Calculated properties

beta-Si3N4 (P63/m), C on Si's site next to Ti on Si's site, net spin 1 μB at charge +1 and 0 μB at charge 0, in a metastable form at charge +1 by HSE06 + one-dimensional multiphonon theory (remark: from an extrapolated curve; such values missed their lab check badly, and real capture can be far faster) → direct multiphonon capture cross-section at 300 K (hole capture at charge 0) 3.2e-16 cm², direct multiphonon capture cross-section at 150 K (hole capture at charge 0) 2.1e-16 cm², direct multiphonon capture cross-section at 450 K (hole capture at charge 0) 5.2e-16 cm², direct multiphonon capture coefficient at 300 K (hole capture at charge 0) 3.7e-09 cm³/s, activation energy of the capture cross-section near 300 K (hole capture at charge 0) 0.03 eV
Mo(110) surface with a 1/2 ML (2×1) oxygen overlayer in threefold sites, Si atom (in C8H21N2Si; bonded to H and 2 N, and to O of the surface) of reacted SiH2(NEt2)2 (split into C8H21N2Si (on O) and H (on Mo)), adsorbate coverage of 0.55 per nm² by RPBE ΔSCF on r²SCAN+rVV10 geometries (remark: its lab check passed, but had no case like this; other products may be lower) → core-level Si 2p3/2 binding energy (from the Fermi level, calibrated to one measured line) 101.23 eV
bare NiAl(110), ordered monolayer of the alkyne C6H10 (R-C≡CH → RCC* + ½ H2, R = butyl) by BEEF-vdW on rev-vdW-DF2 geometries (remark: not checked against measurements; a small difference, which magnifies errors) → reaction energy per added molecule (on going from 3.46 to 4.33 per nm², negative if favourable) -1.5 eV
reaction NiCp(NO)(g) + 2 SiH4(g) → NiSi2(s) + 2 C2H2(g) + CO(g) + 3 H2(g) + NH3(g) by CCSD(T) with measured sublimation enthalpies and rev-vdW-DF2's formation energy of the solid → reaction enthalpy at 298 K -0.03 eV
a single Ag adatom at a close-packed step of Au(100) by transition-state theory on RPBE with r²SCAN+rVV10's prefactor (remark: the same calculation in r2SCAN+rVV10 missed its lab check on barriers) → rate per path of hopping along the step's foot (25 °C) 9.9e+07 s⁻¹, rate per path of hopping along the step's foot (100 °C) 7.9e+08 s⁻¹, rate per path of hopping along the step's foot (250 °C) 8.3e+09 s⁻¹, rate per path of hopping along the step's foot (400 °C) 3.1e+10 s⁻¹
InGaZnO4 in a low-density amorphous state at 5.24 g/cm³, O atom (neighbours Ga at 1.85 Å (which has 4 O), In at 2.02 Å (5 O), In at 2.08 Å (5 O)), quenched sample no. 6, free of defects, convolved with a 1 eV broadening function, energies calibrated on the observed peak of ZnO by LAK with a full core hole on r²SCAN geometries (remark: not checked against measurements; a learned potential made the glass) → peak cross-section of the O K-edge absorption (1st of 4 peaks) 0.70 Mb, peak cross-section of the O K-edge absorption (2nd of 4 peaks) 0.80 Mb, peak cross-section of the O K-edge absorption (3rd of 4 peaks) 0.97 Mb, peak cross-section of the O K-edge absorption (4th of 4 peaks) 0.32 Mb
α-cristobalite SiO2(101) surface with 4.9 single silanol groups per nm², band of the O-H stretch of weakly hydrogen-bonded OH bonded to Si (the higher in wavenumber of 2 such; one mode per cell) at the reacting site after the step O-H* + BCl3 → O-BCl2* + HCl, cell area 1.6 nm² by rev-vdW-DF2 (remark: such values missed their lab check in r2SCAN+rVV10; the product may have lower forms) → harmonic wavenumber 3616 cm-1
baddeleyite-type hafnium oxide, Ba-vacancy pair (Ba_Hf–v_O), ground-state structure at each charge state q by r2SCAN (remark: not checked against measurements) → relaxation volume (charge 0) 8.2 Å³, slope of the formation energy with tensile biaxial strain in the (001) plane (charge 0) -205 meV/%, slope of the formation energy with tensile strain under uniaxial stress along [100] (charge 0) -1 meV/%
CH3 adsorbed on Rh(211) precovered with 5.6 Cl per nm², 1.07 nm² cell by rev-vdW-DF2 → shortest bond from adsorbate C to surface Rh 2.09 Å, C-H bond length within the adsorbate 1.10 Å
Al4Sb3As (P-43m), interstitial Si, an ordered alloy by r²SCAN+rVV10 → Bader charge of the Si atom (defect charge +2) 0.10 e, Bader charge of the Si atom (defect charge 0) -0.91 e
a-In–Ga–Zn–O with cation ratio In:Ga:Zn = 1:4:1, Ga atom (bonded to 4 O; 2.32 Å from the defect) at interstitial H (charge +1; as a hydroxyl; nearest metals Ga at 2.3 Å, Ga at 2.6 Å, In at 2.7 Å, Zn at 3.0 Å and Ga at 3.2 Å) by r2SCAN (remark: such values missed their lab check; a learned potential made the glass) → quadrupole coupling C_Q of ⁷¹Ga -10.6 MHz, field-gradient asymmetry η 0.22
first intermediate in the dissolution of SiO2 in water, hydrolysing the Si-O bond of the cluster model Si(OH)2F-OSiH3, 1 further explicit water, in pure water, associative path; at this point: adduct by B3LYP-D4/C-PCM → Si-O distance (bond to the leaving group) 1.649 Å
amorphous gallium zinc oxide with an atomic Ga:Zn ratio of 2:1, O atom (neighbours Ga at 1.84 Å (which has 5 O), Zn at 1.90 Å (4 O), Zn at 1.93 Å (3 O)), quenched sample no. 8, free of defects, convolved with a 1 eV broadening function, energies calibrated on the observed peak of ZnO by LAK with a full core hole on r²SCAN geometries (remark: such values missed their lab check; a learned potential made the glass) → onset of the O K-edge absorption (where the cross-section reaches 0.25 Mb) 531.93 eV, centroid of the O K-edge absorption (over 528 to 548 eV) 538.74 eV, peak energy of the O K-edge absorption (1st of 2 peaks) 533.3 eV, peak energy of the O K-edge absorption (2nd of 2 peaks) 537.2 eV
amorphous gallium zinc oxide with an atomic Ga:Zn ratio of 1:1, O atom (bonded to 2 Ga and 1 Zn; 3.51 Å from the defect) at an O vacancy with one H 2.8 Å away (charge -1; as H on metal; the missing O was bonded to 2 Ga and 1 Zn; the metals nearest to the vacant site are Ga at 1.5 Å, Zn at 1.9 Å, Ga at 2.1 Å, Zn at 3.3 Å and Ga at 3.4 Å) by r2SCAN (remark: such values missed their lab check; a learned potential made the glass; metals trap two of the electrons) → quadrupole coupling C_Q of ¹⁷O 5.09 MHz, field-gradient asymmetry η 0.76
initially bare GaAs(110), after adsorbing 22.2 F per nm², reaction 1/2 F2(g) → F(surface), 1.35 nm² cell by HSE06//r²SCAN+rVV10 (remark: r2SCAN+rVV10 missed its lab check on metals; a rebuilt layer, which a real surface needn't reach) → mean reaction energy (from zero up to this coverage) -3.22 eV, mean reaction energy (from 17.7 per nm² up to this coverage) -3.05 eV
diamond C(111):H surface (one H per top-layer C), band of the rock of CH3 bonded to N (the 2nd highest in wavenumber of 4 such; 3 modes per cell) at the reacting site after the step C-H* + Hf(NMe2)4 → C-Hf(NMe2)3* + HNMe2, cell area 0.9 nm² by rev-vdW-DF2 (remark: not checked against measurements; the product may have lower forms) → infrared intensity (per cell, field normal to the surface) 7.9 km/mol